Computed values

The band of the antisymmetric C-H stretch of CH2 bonded to two C (mixed with the antisymmetric C-H stretch of CH2 bonded to C and Si; antisymmetric C-H stretch of CH3 bonded to C; one mode per cell) at the reacting site after the step O-H* + Si(nPr)Cl3 → O-Si(nPr)Cl2* + HCl on hydroxylated α-Al2O3(0001) surface with 15.3 bridging OH groups per nm² (1.4 nm² cell) was studied in r²SCAN+rVV10 (remark: not checked against measurements; the product may have lower forms), where its IR band intensity per simulation cell (electric field along the surface normal) equals 13 km/mol.
Within DFT-PBEsol, the band of the Si-O stretch of O bonded to Hf and Si (mixed with the Hf-O stretch of O bonded to Hf and Si; one mode per cell) at the reacting site before the step Hf-O-H* + Ti(OMe)4 → Hf-O-Ti(OMe)3* + MeOH (earlier: HfCl4 binds at O-H and loses Cl as HCl, then H2O replaces the grafted group's Cl with OH, releasing HCl (three times)) on α-cristobalite SiO2(101) slab bearing 4.9 single silanols (≡Si-OH) per square nanometer of surface (1.6 nm² cell) (remark: not checked against measurements) is found to have an IR band intensity per simulation cell (electric field along the surface normal) of 170 km/mol.
The band of the O-H stretch of hydrogen-bonded OH bonded to Ga and In (one mode per cell) at the reacting site before the step O-H* + O-SiH2(NHtBu)* → (O)2SiH2* + tBuNH2 (earlier: SiH2(NHtBu)2 binds at O-H and loses NHtBu as tBuNH2) on amorphous InGaZnO4 surface with 6.9 OH groups per nm² (1.2 nm² cell) was studied in DFT-PBEsol (remark: not checked against measurements; one small patch, and a learned potential made the glass; rough, from few k-points), where its per-cell infrared absorption intensity summed over x and y in the surface plane equals 2000 km/mol.
The band of the bend of SiH bonded to Ge and two Si (2 modes per cell) beside the reacting site before the step B2H6(g) → BH3* + BH3(g) (at two bonded surface atoms (bare Ge and bare Ge)) on Si(110) slab with H atoms on the remaining surface sites (1.3 nm² cell) was studied in DFT-PBEsol (remark: not checked against measurements; rough, from few k-points), where its per-cell infrared absorption intensity summed over x and y in the surface plane equals 510 km/mol.
The band of the Hf-O stretch of OH bonded to two Hf (the lower in wavenumber of 2 such; one mode per cell) at the reacting site after the step O-H* + HfBr4 → O-HfBr3* + HBr on hydroxylated monoclinic HfO2(-111) slab carrying 2.3 bridging and 2.3 terminal OH groups per square nanometer (1.3 nm² cell) was studied in rev-vdW-DF2 (remark: not checked against measurements; the product may have lower forms; less sure, as it couples to atoms that were held), where its IR band intensity per simulation cell (electric field along the surface normal) equals 6.5 km/mol.
Within rev-vdW-DF2, the band of the symmetric Mo-O stretch of OH bonded to three Mo (one mode per cell) at the reacting site after the step H2O → OH* + H* (H2O dissociates at a bond to H) on Mo(110) with no preadsorbed species (1.1 nm² cell) (remark: not checked against measurements; the product may have lower forms) is found to have an IR band intensity per simulation cell (electric field along the surface normal) of 0.5 km/mol.
Within DFT-PBEsol, the band of the rock of CH3 bonded to In (the lower in wavenumber of 2 such; 3 modes per cell) at the reacting site after the step InMe3 → InMe2* + Me* on Ru(0001) with no preadsorbed species (1.0 nm² cell) (remark: not checked against measurements; the product may have lower forms) is found to have an IR band intensity per simulation cell (electric field along the surface normal) of 0.5 km/mol.